Calculations on Tm₄Bi₃Te in Cmmm, #65 with r²SCAN+rVV10 yield a formation energy of -1.17 eV per atom.